DFT results

Formula, Case, Theory, Remark, Result
a-InGaZnO₄ cooled at a rate of 270 × 10¹² K/s, "O atom (neighbours Ga at 1.82 Å (which has 4 O), Zn at 1.95 Å (4 O), In at 2.09 Å (3 O); 2.6 Å from the defect) at an O vacancy (charge 0; the missing O was bonded to 1 In and 3 Zn; nearest metals In at 1.4 Å, Zn at 1.7 Å, Zn at 2.1 Å, Zn at 2.4 Å and Ga at 3.7 Å), broadening of 1 eV, energy axis shifted so the ZnO peak matches experiment", r2SCAN with half a core hole, not checked against measurements; a learned potential made the glass, peak cross-section of the O K-edge absorption (1st of 2 peaks) 1.25 Mb; peak cross-section of the O K-edge absorption (2nd of 2 peaks) 0.54 Mb
amorphous indium gallium oxide with an atomic In:Ga ratio of 1:5, "O atom (neighbours Ga at 1.88 Å (which has 5 O), Ga at 1.91 Å (5 O), Ga at 1.95 Å (5 O)), sample 2, generated by quenching, no defect introduced, smeared by 1 eV, energy axis anchored to the peak position measured for ZnO", r2SCAN with half a core hole, not checked against measurements; a learned potential made the glass, peak cross-section of the O K-edge absorption (1st of 4 peaks) 1.60 Mb; peak cross-section of the O K-edge absorption (2nd of 4 peaks) 0.77 Mb; peak cross-section of the O K-edge absorption (3rd of 4 peaks) 0.97 Mb; peak cross-section of the O K-edge absorption (4th of 4 peaks) 0.62 Mb
amorphous gallium zinc oxide with an atomic Ga:Zn ratio of 1:1, "O atom (neighbours Ga at 1.83 Å (which has 4 O), Ga at 1.88 Å (4 O), Ga at 1.90 Å (4 O)), sample 6, generated by quenching, no defect introduced, smeared by 1 eV, energy axis anchored to the peak position measured for ZnO", LAK with a full core hole on r2SCAN geometries, not checked against measurements; a learned potential made the glass, peak cross-section of the O K-edge absorption (1st of 2 peaks) 0.97 Mb; peak cross-section of the O K-edge absorption (2nd of 2 peaks) 0.92 Mb
amorphous indium gallium oxide with an atomic In:Ga ratio of 2:1, "O atom (neighbours Ga at 1.84 Å (which has 4 O), In at 2.10 Å (5 O), In at 2.11 Å (5 O)), sample 8, generated by quenching, no defect introduced, smeared by 1 eV, energy axis anchored to the peak position measured for ZnO", r2SCAN with half a core hole, not checked against measurements; a learned potential made the glass, peak cross-section of the O K-edge absorption (the only peak) 1.11 Mb
a-In–Ga–Zn–O with cation ratio In:Ga:Zn = 2:1:3, "O atom (neighbours Ga at 1.82 Å (which has 4 O), Zn at 1.96 Å (4 O), In at 2.12 Å (6 O)), sample 7, generated by quenching, no defect introduced, smeared by 1 eV, energy axis anchored to the peak position measured for ZnO", LAK with a full core hole on r2SCAN geometries, not checked against measurements; a learned potential made the glass, peak cross-section of the O K-edge absorption (1st of 4 peaks) 0.93 Mb; peak cross-section of the O K-edge absorption (2nd of 4 peaks) 0.92 Mb; peak cross-section of the O K-edge absorption (3rd of 4 peaks) 0.51 Mb; peak cross-section of the O K-edge absorption (4th of 4 peaks) 0.42 Mb
amorphous In-Ga-Zn oxide (In:Ga:Zn = 2:3:1), "O atom (neighbours Ga at 1.86 Å (which has 4 O), In at 2.13 Å (5 O), In at 2.14 Å (6 O); 3.25 Å from the defect) at an O vacancy (charge +2; the missing O was bonded to 2 In and 1 Ga; nearest metals In at 2.1 Å, In at 2.4 Å, Ga at 2.8 Å, Ga at 3.1 Å and Zn at 3.3 Å), 1 eV broadening, energy scale calibrated to ZnO's measured peak", r2SCAN with a full core hole, not checked against measurements; a learned potential made the glass; includes a lasting rearrangement of the glass, peak cross-section of the O K-edge absorption (1st of 3 peaks) 1.01 Mb; peak cross-section of the O K-edge absorption (2nd of 3 peaks) 0.80 Mb; peak cross-section of the O K-edge absorption (3rd of 3 peaks) 0.39 Mb
a-In–Ga–Zn–O with cation ratio In:Ga:Zn = 1:4:1, "O atom (neighbours Ga at 1.96 Å (which has 5 O), Ga at 1.96 Å (5 O), In at 2.22 Å (5 O)), sample 1, generated by quenching, no defect introduced, smeared by 1 eV, energy axis anchored to the peak position measured for ZnO", r2SCAN with half a core hole, not checked against measurements; a learned potential made the glass, peak cross-section of the O K-edge absorption (1st of 2 peaks) 1.16 Mb; peak cross-section of the O K-edge absorption (2nd of 2 peaks) 0.86 Mb